First-principles data

AcZn [Pm-3m], (211) surface
functional: r²SCAN
work function: 2.84 eV

(11-20) WC-type VN surface
functional: r²SCAN
work function: 4.18 eV
observed: VN (Fm-3m): work function = 3.56 eV

(10-10) Mn<sub>2</sub>Fe<sub>5</sub>Al surface [R-3m, rhombohedral]
functional: r²SCAN
work function: 3.99 eV

ZrTiIr [Pnma], (102) surface
functional: r²SCAN
work function: 3.21 eV

(112) PbTe<sub>2</sub> surface [I4/mcm, tetragonal]
functional: r2SCAN+rVV10
work function: 4.33 eV

(110) Mg<sub>3</sub>Ag<sub>2</sub> surface [I4/mmm, tetragonal]
functional: r²SCAN
work function: 4.09 eV

(001) Fe<sub>2</sub>Ni<sub>5</sub>Ga surface [Fmmm, orthorhombic]
functional: r²SCAN
work function: 4.65 eV

(100) BaPdSi surface [P2<sub>1</sub>3, cubic]
functional: r²SCAN
work function: 2.90 eV

(221) ScCu<sub>4</sub>Al surface [Cmmm, orthorhombic]
functional: r²SCAN
work function: 4.11 eV

(20-21) SrPd<sub>2</sub>Zn<sub>3</sub> surface [P6/mmm, hexagonal]
functional: r²SCAN
work function: 3.28 eV

(105) Ti<sub>3</sub>CN<sub>2</sub> surface [Immm, orthorhombic]
functional: r²SCAN
work function: 2.91 eV

(010) Y<sub>2</sub>HfN<sub>3</sub> surface [Immm, orthorhombic]
functional: r²SCAN
work function: 1.54 eV

(10-12) Pd<sub>3</sub>Au<sub>2</sub>Bi surface [P-3m1, trigonal]
functional: r²SCAN
work function: 4.73 eV

(001) HfTaSi surface [Fmmm, orthorhombic]
functional: r²SCAN
work function: 4.58 eV

(11-23) Sc<sub>6</sub>O surface [R-3, rhombohedral]
functional: r2SCAN+rVV10
work function: 3.45 eV

(31-1) Ho<sub>5</sub>CuS<sub>4</sub> surface [C2/m, monoclinic]
functional: r²SCAN
work function: 2.78 eV

(101) Ti<sub>6</sub>Ge<sub>5</sub> surface [Ibam, orthorhombic]
functional: r²SCAN
work function: 4.09 eV

(001) Mg<sub>3</sub>Au<sub>6</sub>In surface [P2<sub>1</sub>/m, monoclinic]
functional: r²SCAN
work function: 4.29 eV

Pt5CdP [P4/mmm], (113) surface
functional: r²SCAN
work function: 5.16 eV

(011) La<sub>3</sub>In<sub>2</sub> surface [Immm, orthorhombic]
functional: r²SCAN
work function: 3.01 eV

(10-11) MoCr<sub>7</sub> surface [R-3m, rhombohedral], treated as non-magnetic
functional: r²SCAN
work function: 4.15 eV

(111) Sr<sub>2</sub>RuTaO<sub>6</sub> surface [C2/m, monoclinic]
functional: r²SCAN
work function: 4.23 eV

(041) Cu<sub>6</sub>Al<sub>5</sub> surface [Cmmm, orthorhombic]
functional: r²SCAN
work function: 4.30 eV

(100) La<sub>3</sub>Pt<sub>8</sub>Ga<sub>3</sub> surface [Pnnm, orthorhombic]
functional: r2SCAN+rVV10
work function: 3.24 eV

(130) Nb<sub>3</sub>SnC surface [Cmcm, orthorhombic]
functional: r²SCAN
work function: 4.24 eV

IrZn3 [Pm-3m], (110) surface
functional: r²SCAN
work function: 3.65 eV

(010) ScIn<sub>2</sub> surface [Cmmm, orthorhombic]
functional: r²SCAN
work function: 3.86 eV

Pd6P [P21/c], (021) surface
functional: r²SCAN
work function: 4.99 eV

(101) ZrTi<sub>2</sub>Ga<sub>4</sub> surface [I4/mmm, tetragonal]
functional: r²SCAN
work function: 4.51 eV

(210) antiperovskite Ba<sub>3</sub>SnO surface
functional: r2SCAN+rVV10
work function: 2.41 eV

(103) Ta<sub>5</sub>Mo surface [P4/mmm, tetragonal]
functional: r2SCAN+rVV10
work function: 4.91 eV

ScCo3Si2 [P6/mmm], (20-21) surface, no spin
functional: r²SCAN
work function: 4.50 eV